Computed values

GGA-PBEsol run on ordered LiTa0.5Nb0.5O3 [Fm-3m, No. 225], at a pressure of 2.5 GPa (remark: doubtful) finished: electron band mass = 0.39 m₀
rSCAN run on Cd1 I2, 2D form finished: electron band mass = 0.47 m₀
GGA-PBE run on K2 O6 Sb1 Ta1 [Fm-3m, No. 225] finished: electron band mass = 0.35 m₀
GGA-PBEsol run on Bi3 Sb1 Te6, 2D form, biaxially strained in plane by +1.5% finished: electron band mass = 0.09 m₀